| Compound | System | Theory | Remark | Passivation reaction energy (negative if exothermic) exchanging atoms with F2 molecules (Fermi level at mid-gap of GaN) [eV] | Passivation reaction energy (negative if exothermic) from HF, releasing 1/2 H2 (Fermi level at mid-gap of GaN) [eV] |
|---|---|---|---|---|---|
| interfacial N dangling bond backed by three Ga, with F added, in Si$_{3}$N$_{4}$ on the polar faces of GaN | 1.1 Å deep in GaN, interface 2, N-face (000-1) GaN/Si$_{3}$N$_{4}$ | HSE06 | one site in one model; the site was built around H, so may be tight; a lower structure may be missing; not checked against measurements | -1.49 | 1.42 |